Task: estimate the r²SCAN+U result for CoPtGa2O6 (#58) (remark: the magnetic order is undecided).
Answer: largest atom-resolved magnetic moment 2.63 Bohr magnetons, magnetic polarization J 0.00 T and min(E_non-FM) − E_FM 0.0 meV per magnetic atom

Q: What does r²SCAN+U+rVV10 give for Bi2NiHfO6 (#14)?
A: The largest atom-resolved magnetic moment is 1.72 Bohr magnetons, the magnetic polarization J is 0.00 T and the min(E_non-FM) − E_FM is -2 meV per magnetic atom.

Task: estimate the r2SCAN meta-GGA result for VO2(M1) (P21/c).
Answer: largest atom-resolved magnetic moment 0.86 Bohr magnetons, magnetic polarization J 0.40 T, spin polarization ratio at the Fermi energy (absolute value) 100 % and min(E_non-FM) − E_FM 55 meV per magnetic atom

Task: estimate the r2SCAN meta-GGA result for CrSn (R3).
Answer: largest atom-resolved magnetic moment 3.65 Bohr magnetons, magnetic polarization J 0.00 T, spin polarization ratio at the Fermi energy (absolute value) 0.00 % and min(E_non-FM) − E_FM -155 meV per magnetic atom

Q: What does GGA-PBEsol give for Hf6Nb2Mn11 (P-6m2) (remark: the magnetic order is undecided)?
A: The largest atom-resolved magnetic moment is 0.60 Bohr magnetons, the magnetic polarization J is 0.15 T, the spin polarization ratio at the Fermi energy (absolute value) is 36 % and the min(E_non-FM) − E_FM is 1 meV per magnetic atom.

Task: estimate the r2SCAN meta-GGA result for Co4Sn5 (#12) (remark: the magnetic order is undecided).
Answer: largest atom-resolved magnetic moment 2.01 Bohr magnetons, magnetic polarization J 0.37 T, spin polarization ratio at the Fermi energy (absolute value) 52 % and min(E_non-FM) − E_FM 0.0 meV per magnetic atom

Task: estimate the r2SCAN meta-GGA result for VGaSi2 (#71).
Answer: largest atom-resolved magnetic moment 1.16 Bohr magnetons, magnetic polarization J 0.00 T and spin polarization ratio at the Fermi energy (absolute value) 0.00 %

Task: estimate the r2SCAN meta-GGA result for Pa3Cr2Si3 (#63).
Answer: largest atom-resolved magnetic moment 2.75 Bohr magnetons, magnetic polarization J 0.00 T, spin polarization ratio at the Fermi energy (absolute value) 0.00 % and min(E_non-FM) − E_FM -97.7 meV per magnetic atom